Calculated properties

an O vacancy with added H and OH near the interface of GeO2 on Ge(001), 0.4 Å into the amorphous GeO2 from interface 1 by HISS (remark: one site in one model; a lower structure may be missing; the same calculation in HSE06 missed its lab check) => thermodynamic transition level ε(+2/0) relative to the Ge valence band maximum 0.07 eV